Calculated properties

Calculations on a (010)-oriented surface of orthorhombic As2 Ga1 In2 Sb1 (Imm2) (slab thickness = 13.1 Å) with hybrid DFT (HSE06) yield a VBM depth below vacuum of 4.9 eV.

With DFT-PBEsol, we obtain for the (11-20) surface of InAlSb2 (P3m1) (8.9 Å film) a VBM depth below vacuum of 4.9 eV.

With DFT-PBE, we obtain for a (11-20)-oriented surface of trigonal Ge1 Si1 (P3m1) (d_slab = 3.9 Å, hydrogen termination) a VBM depth below vacuum of 5.0 eV.

Calculations on a two-dimensional crystal of orthorhombic Bi1 I2 Sb1 Se2 (Pmc21) (2-layer-thick film) with r²SCAN+rVV10 yield a VBM depth below vacuum of 6.3 eV.